Simulation summary

compound  space group  theory  result
Ti3Nb2Co2  C2/m  DFT-r2SCAN  Co local moment 0.52 μ_B
Zr5FeSn3  P63/mcm  DFT-r2SCAN  Fe local moment 2.40 μ_B; Sn local moment 0.05 μ_B
Zr2Co3Ni  R-3m  DFT-r2SCAN  Zr local moment -0.28 μ_B; Co local moment 1.55 μ_B; Ni local moment -0.09 μ_B
C14H30CoN2O16  P-1  r²SCAN+U+rVV10  Co local moment 2.65 μ_B
Ti4AgGaC2  P63/mmc  DFT-r2SCAN  Ag local moment 0.08 μ_B
ScZrZn4  F-43m  DFT-r2SCAN  Sc local moment 0.53 μ_B; Zr local moment 0.66 μ_B
Cs2Zn3PuF12  C2/m  r²SCAN+U  Pu local moment 3.52 μ_B
BaLaPuO6  P-31c  DFT-r2SCAN  Pu local moment 1.16 μ_B; O local moment -0.06 μ_B
TiV5Ru6  Immm  DFT-r2SCAN  Ti local moment 0.04 μ_B
HfTi5Pd6  Cmmm  DFT-r2SCAN  Hf local moment -0.13 μ_B
Mn2Co2GaGe  Pmc21  DFT-r2SCAN  Ga local moment -0.09 μ_B; Ge local moment -0.09 μ_B
La2Ni3RuP4  P-4m2  DFT-r2SCAN  Ru local moment 0.29 μ_B
CrAm2SbO7  Imma  r²SCAN+U  Cr local moment -2.49 μ_B
Cs2EuP2O7  C2/c  DFT-r2SCAN  Eu local moment 6.77 μ_B
Y3MoO7  C2221  r²SCAN+U  Mo local moment 0.54 μ_B
KEuVSe4  P21/m  r²SCAN+rVV10  Eu local moment 6.73 μ_B; V local moment 0.27 μ_B
Ba2ScGeO6  Fm-3m  DFT-r2SCAN  O local moment 0.16 μ_B
TaNbCrMn  F-43m  DFT-r2SCAN  Ta local moment -0.22 μ_B; Nb local moment -0.27 μ_B; Cr local moment 0.70 μ_B; Mn local moment 0.67 μ_B
Ti3Fe2Zn  P4/mmm  DFT-r2SCAN  Fe local moment 1.66 μ_B; Zn local moment -0.03 μ_B
CrOF3  P41  r²SCAN+U  Cr local moment 0.89 μ_B; O local moment -0.26 μ_B
SrAmVO4  I4mm  r²SCAN+U  Am local moment 5.69 μ_B; V local moment 1.27 μ_B
NaEuMo2O8  I-4  DFT-r2SCAN  Eu local moment 5.98 μ_B
Rb2MnPu2Se6  C2/m  r²SCAN+rVV10  Mn local moment 4.29 μ_B; Pu local moment 4.34 μ_B
Sr3CeTi4O12  Pm  r²SCAN+U  Ce local moment 0.93 μ_B
CrFe14Ir  Cmmm  DFT-r2SCAN  Cr local moment -2.80 μ_B; Ir local moment 0.70 μ_B
Rb4VSe4  P42/nmc  r²SCAN+rVV10  V local moment 0.98 μ_B
Cs3RbSc2Br9  P-3m1  r²SCAN+rVV10  Sc local moment 0.35 μ_B
Fr2NaNpCl6  Fm-3m  r²SCAN+rVV10  Np local moment 3.66 μ_B
MnFeNi4  C2/m  DFT-r2SCAN  Mn local moment 3.50 μ_B; Fe local moment 3.06 μ_B
ScHf3Cu2  P4mm  DFT-r2SCAN  Sc local moment 0.06 μ_B
FeRh3Al2  P4/mmm  DFT-r2SCAN  Fe local moment 3.42 μ_B
MgCrN2  Pna21  DFT-r2SCAN  Cr local moment 1.69 μ_B